| formula | space group | case | theory | remark | result |
|---|---|---|---|---|---|
| 4H-SiC | - | complex of a native C interstitial and a substitutional vanadium impurity at the Si site, 4H polytype, charge +1, spin 1, on the quasi-cubic site of Si, about C3v symmetry, nucleus: Si with 4 C at 1.85 to 1.96 Å and 1 V at 2.58 Å, 2.58 Å from the atom with the most spin, mean of 3 alike | HSE06 | the ground state is unsure | net spin on the atom (in its Voronoi cell) 0.020 electrons; net s spin on the atom (in its PAW sphere) 0.002 electrons; net p spin on the atom (in its PAW sphere) 0.004 electrons; net d spin on the atom (in its PAW sphere) 0.008 electrons |
| zinc-blende GaAs | F-43m, no. 216 | H-As pair (H_{i}–As_{Ga}), charge 0, spin 1/2, about C3v symmetry, nucleus: Ga with 4 As at 2.45 to 2.46 Å, 6.05 Å from the atom with the most spin, mean of 6 alike | DD-PBE0 on HSE06 geometries | this charge is never the stable one | net spin on the atom (in its Voronoi cell) 0.006 electrons |
| monoclinic HfO2 | - | Ti-Sn pair (Ti_{Hf}–Sn_{Hf}), charge -1, spin 1/2, about C1 symmetry, nucleus: Sn with 6 O at 2.02 to 2.20 Å, part of the defect, 3.18 Å from the atom with the most spin | PBEsol on HSE06 geometries | - | net spin on the atom (in its Voronoi cell) 0.027 electrons |
| diamond cubic Si | - | Se-Au pair (Se_{Si}–Au_{Si}), charge +2, spin 1/2, about Cs symmetry, nucleus: Si with 4 Si at 2.35 to 2.36 Å, 3.76 Å from the atom with the most spin, mean of 2 alike | PBEsol on HSE06 geometries | - | net spin on the atom (in its Voronoi cell) 0.030 electrons |
| monoclinic ZrO2 | P21/c, no. 14 | substitutional vanadium impurity at the Zr site, charge -1, spin 1, about C1 symmetry, nucleus: O with 2 Zr at 2.03 to 2.05 Å and 1 V at 2.05 Å, 2.05 Å from the atom with the most spin | r²SCAN on HSE06 geometries | - | net spin on the atom (in its Voronoi cell) 0.006 electrons |
| w-AlN | - | vacancy-Si pair (V_{Al}–Si_{Al}), charge +1, spin 3/2, about C1 symmetry, nucleus: Al with 4 N at 1.87 to 1.89 Å, 1.87 Å from the atom with the most spin | HSE06 | the ground state is unsure | net spin on the atom (in its Voronoi cell) 0.002 electrons; net s spin on the atom (in its PAW sphere) -0.003 electrons; net p spin on the atom (in its PAW sphere) -0.005 electrons; net d spin on the atom (in its PAW sphere) 0.005 electrons |
| ordered Hf0.5Zr0.5O2 | Pc, no. 7 | Y-W pair (Y_{Hf}–W_{Hf}), polar orthorhombic phase, Hf and Zr in alternate (001) planes, charge 0, spin 1/2, about C1 symmetry, nucleus: Y with 7 O at 2.15 to 2.36 Å, part of the defect, 3.8 Å from the atom with the most spin | PBEsol on HSE06 geometries | - | net spin on the atom (in its Voronoi cell) 0.003 electrons |
| 3C-GaP | - | vacancy-N pair (V_{P}–N_{P}), charge 0, spin 1/2, about C1 symmetry, nucleus: P with 4 Ga at 2.34 to 2.44 Å, 2.44 Å from the atom with the most spin | HSE06 | this charge is never the stable one | net spin on the atom (in its Voronoi cell) 0.067 electrons; net s spin on the atom (in its PAW sphere) 0.008 electrons; net p spin on the atom (in its PAW sphere) 0.030 electrons; net d spin on the atom (in its PAW sphere) 0.002 electrons |
| hexagonal GaN | - | Sc-As pair (Sc_{Ga}–As_{N}), charge +2, spin 1, about Cs symmetry, nucleus: Sc with 4 N at 2.04 to 2.26 Å, 1 As at 2.52 Å and 3 Ga at 2.73 Å, part of the defect, 2.52 Å from the atom with the most spin | DD-PBE0 on HSE06 geometries | - | net spin on the atom (in its Voronoi cell) -0.003 electrons |
| hexagonal La2O3 | P-3m1, no. 164 | N-Al pair (N_{O}–Al_{La}), charge 0, spin 1/2, on the O site with 6 La at a mean 2.73 Å, about Cs symmetry, nucleus: La with 6 O at 2.39 to 2.74 Å and 1 N at 2.43 Å, 2.43 Å from the atom with the most spin | r²SCAN on HSE06 geometries | this charge is never the stable one | net spin on the atom (in its Voronoi cell) 0.060 electrons |
| tetragonal GeO2 | - | Si-N pair (Si_{Ge}–N_{O}), charge 0, spin 1/2, about C2v symmetry, nucleus: Si with 5 O at 1.80 to 1.81 Å and 1 N at 1.89 Å, part of the defect, 1.89 Å from the atom with the most spin | HSE06 | - | net spin on the atom (in its Voronoi cell) -0.008 electrons; net s spin on the atom (in its PAW sphere) -0.003 electrons; net p spin on the atom (in its PAW sphere) -0.007 electrons; net d spin on the atom (in its PAW sphere) -0.002 electrons |
| zinc-blende SiGe | F-43m | Zn on Si's site, an ordered alloy, charge -1, spin 1/2, about Cs symmetry, nucleus: Ge with 4 Si at 2.40 to 2.41 Å, 3.89 Å from the atom with the most spin, mean of 2 alike | HSE06 | probably depends on the cell's size | net spin on the atom (in its Voronoi cell) 0.031 electrons; net s spin on the atom (in its PAW sphere) 0.002 electrons; net p spin on the atom (in its PAW sphere) 0.019 electrons; net d spin on the atom (in its PAW sphere) 0.001 electrons |